{"compound": "AuMe3(PMe3) adsorbed on hydroxylated α-Al2O3(0001), with 15.3 bridging OH per nm²", "system": "adsorbed as the whole molecule, 0.73 per square nanometre", "method": "ωB97M-V//r²SCAN+rVV10", "remark": "not checked against measurements", "adsorption energy (negative if bound) [eV]": -1.14}
{"compound": "tris(N,N'-diisopropylformamidinato)indium adsorbed on α-cristobalite SiO2(101) with 4.9 single silanols per nm²", "system": "adsorbed as the whole molecule, 0.61 per square nanometre", "method": "r²SCAN+rVV10", "remark": "this method missed its lab check", "adsorption energy (negative if bound) [eV]": -1.12}
{"compound": "HBr adsorbed on fluorinated monoclinic HfO2(-111), with 18.3 F per nm²", "system": "coverage 0.76 per nm², intact", "method": "rev-vdW-DF2//r²SCAN+rVV10", "remark": "not checked against measurements; the surface is metastable, as it has a lower form", "adsorption energy (negative if bound) [eV]": -0.25}
{"compound": "NO adsorbed on Si(100)-(2×1) with one OH and one H per dimer, all OH on the same side of the row", "system": "adsorbed as the whole molecule, 0.85 per square nanometre", "method": "rev-vdW-DF2//r²SCAN+rVV10", "remark": "not checked against measurements; at best metastable, as a reacted form is lower in r2SCAN+rVV10", "adsorption energy (negative if bound) [eV]": -0.23}
{"compound": "Mo(321) with adsorbed AlF", "method": "RPBE//rev-vdW-DF2", "remark": "the same calculation in rev-vdW-DF2 missed its lab check", "adsorption energy E_ads (negative = bound) [eV]": -2.76, "formation energy (reference species: Al(s), HF(g), H2(g)) [eV]": -2.71}